## rhombohedral CoAuSn₆ intermetallic (space group R-3, no. 148), (10-10) face, film thickness 9.1 Å
DFT-HSE06 results
remark: doubtful
density of states within about 0.2 eV of the Fermi energy: 0.339 states/eV per atom

## rhombohedral barium nitride Ba₂N (space group R-3m, no. 166)
DFT-PBEsol results
density of states within about 0.2 eV of the Fermi energy: 0.666 states/eV per atom
average v_F: 2.782 10⁵ m/s

## Cr2AlC (space group R-3m), (11-20) surface, 7.0 Å film
HSE12s results
density of states within about 0.2 eV of the Fermi energy: 0.295 states/eV per atom
electron spin polarization in an energy window around E_F: 7.02 %
maximum local spin moment: 3.058 Bohr magnetons

## hexagonal ScZrCu₄Ga₂ intermetallic (space group P-6m2, no. 187), (11-20) face, film thickness 10.4 Å
DFT (LDA) results
density of states within about 0.2 eV of the Fermi energy: 0.669 states/eV per atom

## hexagonal ZrNiCuAl intermetallic (space group P-6m2, no. 187), (11-20) face, film thickness 10.3 Å
optPBE-vdW results
density of states within about 0.2 eV of the Fermi energy: 0.762 states/eV per atom

## rock-salt CeO(001), film thickness 12.3 Å
DFT (LDA) results
density of states within about 0.2 eV of the Fermi energy: 2.491 states/eV per atom

## Zr6Al2P (space group P-62m), (10-10) surface, 13.0 Å film
DFT-PBEsol results
density of states within about 0.2 eV of the Fermi energy: 0.926 states/eV per atom

## Nb2WMo (space group F-43m), (110) surface, 6.8 Å film
MGGAC results
remark: doubtful
density of states within about 0.2 eV of the Fermi energy: 0.948 states/eV per atom

## hexagonal calcium scandium boride CaScB₄(11-20) (space group P6/mmm, no. 191), film thickness 6.3 Å
DFT (LDA) results
density of states within about 0.2 eV of the Fermi energy: 0.264 states/eV per atom

## Mn₃Co intermetallic, (0001)-oriented film, t ≈ 8 Å, outermost Co atoms replaced with Ru
DFT-r2SCAN results
density of states within about 0.2 eV of the Fermi energy: 0.906 states/eV per atom

## Rh2PdSn (space group I4/mmm), (100) surface, 8.1 Å film
r2SCAN+rVV10 results
density of states within about 0.2 eV of the Fermi energy: 1.140 states/eV per atom

## orthorhombic CaAg₂Sn intermetallic (space group Pmmn, no. 59)
DFT (LDA) results
density of states within about 0.2 eV of the Fermi energy: 0.249 states/eV per atom